Computed values

Zr5PtGa2 (I4/mcm)
functional: r2SCAN
N(EF): 0.94 per eV per atom

Y3FeCo8 (R-3m, rhombohedral)
functional: r2SCAN
N(EF): 0.98 per eV per atom

BaSrSn2Sb (Imm2, orthorhombic)
functional: r2SCAN+rVV10
N(EF): 0.36 per eV per atom

NbPd5 (Cmmm, orthorhombic)
functional: r2SCAN
N(EF): 0.56 per eV per atom

Nb5Te8 (P312)
functional: r2SCAN+rVV10
N(EF): 0.31 per eV per atom

BaAu4Al8Si (P4mm)
functional: r2SCAN
N(EF): 0.26 per eV per atom

Ti4Rh5Ga (P4/mmm, tetragonal)
functional: r2SCAN
N(EF): 0.98 per eV per atom

LaRuSn (Pnma, orthorhombic)
functional: r2SCAN
N(EF): 0.61 per eV per atom

Ag5AuZn6 (Cmmm)
functional: r2SCAN
N(EF): 0.23 per eV per atom

LaNiN (P42/mmc, tetragonal)
functional: r2SCAN
N(EF): 0.33 per eV per atom

CoO2 (C2/m)
functional: r2SCAN+U
N(EF): 0.14 per eV per atom

ordered La2In0.75Ga0.25 (Cmc21, orthorhombic)
functional: r2SCAN
N(EF): 0.98 per eV per atom

Sc2AuIn (Fm-3m, cubic)
functional: r2SCAN
N(EF): 0.56 per eV per atom

TaCoZn (Cmcm, orthorhombic)
functional: r2SCAN
N(EF): 0.58 per eV per atom

ZnGa3Al12 (P4/mmm, tetragonal)
functional: r2SCAN
N(EF): 0.35 per eV per atom

NiPt2O2(AsO4) (C2/c, monoclinic)
functional: r2SCAN+U
N(EF): 0.11 per eV per atom